Q: What does ωB97M-V//r2SCAN+rVV10 give for the reaction Mg* + 2 F* + H2(g) → Mg vacancy + MgHF(g) + HF(g) at a top Mg atom (originally bonded to 5 F) on (110) MgF₂ (surface unit cell of 1.58 nm²) (remark: r2SCAN+rVV10 missed its lab check on which materials etch)?
A: The overall reaction energy per atom removed is 7.50 eV.

Q: What does r2SCAN+rVV10 give for the reaction Al* + 3 F* + C2H6(g) → Al vacancy + AlF2(C2H5)(g) + HF(g) at a top Al atom (originally bonded to 3 O and 3 F) on fluorinated α-Al2O3(0001), with 15.3 F per nm² (1.37 nm² cell) (remark: this method missed its lab check on which materials etch)?
A: The overall reaction energy per atom removed is 6.73 eV.

Task: estimate the ωB97M-V//r2SCAN+rVV10 result for the etch reaction ZrF4(s) + 4 CH3OH(g) → Zr(OCH3)4(g) + 4 HF(g) of bulk crystalline ZrF₄ (space group C2/c) (remark: only r2SCAN+rVV10 has a lab check's verdict).
Answer: overall reaction energy per atom removed 4.46 eV

Task: estimate the ωB97M-V//r2SCAN+rVV10 result for the reaction Zr* + 4 F* + 2 HCl(g) → Zr vacancy + ZrF2Cl2(g) + 2 HF(g) at a top Zr atom (originally bonded to 6 F) on amorphous ZrF4 (1.39 nm² cell) (remark: r2SCAN+rVV10 missed its lab check on which materials etch; one site of one small amorphous model).
Answer: overall reaction energy per atom removed 3.41 eV

Q: What does rev-vdW-DF2//r2SCAN+rVV10 give for the reaction Zn* + 2 F* + 2 CH3OH(g) → Zn vacancy + Zn(OCH3)2(g) + 2 HF(g) at a top Zn atom (originally bonded to 5 F) on (110) ZnF₂ (surface unit cell of 1.65 nm²) (remark: r2SCAN+rVV10 missed its lab check on which materials etch)?
A: The overall reaction energy per atom removed is 3.81 eV.

Task: estimate the rev-vdW-DF2//r2SCAN+rVV10 result for the reaction Al* + 3 F* + 3 SiCl4(g) → Al vacancy + AlCl3(g) + 3 SiFCl3(g) at a top Al atom (originally bonded to 5 F) on alpha-AlF₃ (01-12), 5-fold coordinated site (surface unit cell of 1.92 nm²) (remark: r2SCAN+rVV10 missed its lab check on which materials etch).
Answer: overall reaction energy per atom removed 4.04 eV

Q: What does ωB97M-V//r2SCAN+rVV10 give for the reaction Hf* + 4 Cl* + 4 CH4(g) → Hf vacancy + Hf(CH3)4(g) + 4 HCl(g) at a top Hf atom (originally bonded to 4 O and 3 Cl) on chlorine-terminated m-HfO₂(-111) with a Cl surface density of 9.2 nm⁻² (surface unit cell of 1.31 nm²) (remark: r2SCAN+rVV10 missed its lab check on which materials etch; includes the strain of a crowded layer; may include a rearrangement of the surface)?
A: The overall reaction energy per atom removed is 10.60 eV.

Q: What does RPBE//r2SCAN+rVV10 give for the reaction In* + 3 HCl(g) + DME(g) → In vacancy holding 3 H + InCl3(DME)(g) (DME = 1,2-dimethoxyethane) at a top In atom (originally bonded to 5 O) on clean In₂O₃(111) surface of the bixbyite phase (surface unit cell of 1.78 nm²) (remark: not checked against measurements; the last uptake includes an O atom's return to its site)?
A: The overall reaction energy per atom removed is -1.98 eV.

Task: estimate the RPBE//r2SCAN+rVV10 result for the etch reaction MgCl2(s) + 2 HI(g) → MgI2(g) + 2 HCl(g) of bulk crystalline MgCl₂ (space group R-3m) (remark: only r2SCAN+rVV10 has a lab check's verdict).
Answer: overall reaction energy per atom removed 1.39 eV

Task: estimate the HSE06-D3(BJ)//r2SCAN+rVV10 result for the reaction Zn* + 2 F* + CH3COOH(g) → Zn vacancy + ZnF(CH3COO)(g) + HF(g) at a top Zn atom (originally bonded to 4 F and 1 O) on surface-fluorinated wurtzite ZnO(10-10), θ(F) = 11.9 nm⁻² (surface unit cell of 1.34 nm²) (remark: r2SCAN+rVV10 missed its lab check on which materials etch; the surface is metastable, as it has a lower form).
Answer: overall reaction energy per atom removed 2.37 eV

Task: estimate the rev-vdW-DF2//r2SCAN+rVV10 result for the reaction Sn* + 4 F* + 2 Hhfac(g) → Sn vacancy + SnF2(hfac)2(g) + 2 HF(g) at a top Sn atom (originally bonded to 6 F) on (001) SnF₄ (surface unit cell of 1.65 nm²) (remark: r2SCAN+rVV10 missed its lab check on which materials etch).
Answer: overall reaction energy per atom removed 2.74 eV

Q: What does RPBE//r2SCAN+rVV10 give for the reaction Ni* + 2 Cl* + CH3CN(g) → Ni vacancy + NiCl2(CH3CN)(g) at a top Ni atom (originally bonded to 5 Cl) on (10-14) NiCl₂ (surface unit cell of 1.44 nm²) (remark: not checked against measurements)?
A: The overall reaction energy per atom removed is 0.80 eV.

Task: estimate the RPBE//r2SCAN+rVV10 result for the etch reaction HfF4(s) + C2H6(g) → HfF3(C2H5)(g) + HF(g) of bulk crystalline HfF₄ (space group C2/c) (remark: only r2SCAN+rVV10 has a lab check's verdict).
Answer: overall reaction energy per atom removed 2.80 eV

Q: What does ωB97M-V//r2SCAN+rVV10 give for the reaction Zr* + 4 F* + 3 SiBr4(g) → Zr vacancy + ZrFBr3(g) + 3 SiFBr3(g) at a top Zr atom (originally bonded to already come out onto the surface, 6.4 Å from its site, and has 6 F) on surface-fluorinated monoclinic ZrO₂(-111) (F coverage: 18.0 atoms/nm²) (after surface restructuring, in a cell of 1.33 nm²) (remark: r2SCAN+rVV10 missed its lab check on which materials etch; the surface has many rebuilt forms, and lower ones may exist; the surface is metastable, as it has a lower form)?
A: The overall reaction energy per atom removed is 1.57 eV.

Task: estimate the HSE06-D3(BJ)//r2SCAN+rVV10 result for the etch reaction InF3(s) + 2 HI(g) → InFI2(g) + 2 HF(g) of bulk crystalline InF₃ (space group R-3c) (remark: only r2SCAN+rVV10 has a lab check's verdict).
Answer: overall reaction energy per atom removed 1.10 eV

Task: estimate the ωB97M-V//r2SCAN+rVV10 result for the etch reaction YF3(s) + H2(g) → YHF2(g) + HF(g) of bulk crystalline YF₃ (space group Pnma) (remark: only r2SCAN+rVV10 has a lab check's verdict).
Answer: overall reaction energy per atom removed 7.11 eV